DFT results

VPt4Zn3 (P4/mmm, No. 123) by r2SCAN → sizes of spin moments (with spin-orbit coupling, V) 1.55 μB
AgV2Te4 (I41/amd, No. 141) by r2SCAN+rVV10 → sizes of spin moments (with spin-orbit coupling, V) 1.98 μB, net spin moment (with spin-orbit coupling) 3.67 μB per formula unit
Ta6VW (I4/mmm, No. 139) by r2SCAN → sizes of spin moments (with spin-orbit coupling, V) 1.51 μB
Cs2TlMoBr6 (Fm-3m) by r2SCAN+U+rVV10 → sizes of spin moments (with spin-orbit coupling, Mo) 2.32 μB
FrCeS2 (R-3m, No. 166) by r2SCAN+rVV10 → sizes of spin moments (with spin-orbit coupling, Ce) 0.98 μB, net spin moment (with spin-orbit coupling) 0.99 μB per formula unit
BaSrCmNbO6 (P-1, No. 2) by r2SCAN → sizes of spin moments (with spin-orbit coupling, Cm) 6.14 μB
K3NpCl7 (Cm, No. 8) by r2SCAN+U → sizes of spin moments (with spin-orbit coupling, Np) 2.75 μB, net spin moment (with spin-orbit coupling) 2.87 μB per formula unit
Cr6Rh5Ir (Immm) by r2SCAN → sizes of spin moments (with spin-orbit coupling, Cr) 2.86 μB
NaPu2F6 (I4/mmm, No. 139) by r2SCAN+U → sizes of spin moments (with spin-orbit coupling, Pu) 4.65 μB
Ni2Co3Te3O16 (Cm, No. 8) by r2SCAN+U → sizes of spin moments (with spin-orbit coupling, Ni) 1.67 μB, net spin moment (with spin-orbit coupling) 5.00 μB per formula unit
CuCrTeO6 (P42nm, No. 102) by r2SCAN → sizes of spin moments (with spin-orbit coupling, Cu) 0.94 μB, sizes of spin moments (with spin-orbit coupling, Cr) 2.14 μB, net spin moment (with spin-orbit coupling) 1.00 μB per formula unit
Fr3CoF7 (Pbam, No. 55) by r2SCAN+U → sizes of spin moments (with spin-orbit coupling, Co) 0.92 μB, net spin moment (with spin-orbit coupling) 1.00 μB per formula unit
TiNbRhAu (P4mm, No. 99) by r2SCAN → sizes of spin moments (with spin-orbit coupling, Ti) 0.47 μB, net spin moment (with spin-orbit coupling) 0.60 μB per formula unit
Li4ScNp3S8 (R-3m, No. 166) by r2SCAN → sizes of spin moments (with spin-orbit coupling, Np) 3.45 μB, net spin moment (with spin-orbit coupling) 11.62 μB per formula unit
SrFeSbO5 (C2/c) by r2SCAN+U → sizes of spin moments (with spin-orbit coupling, Fe) 3.78 μB
CaPu(BO3)2 (R-3, No. 148) by r2SCAN+U → sizes of spin moments (with spin-orbit coupling, Pu) 3.44 μB, net spin moment (with spin-orbit coupling) 3.85 μB per formula unit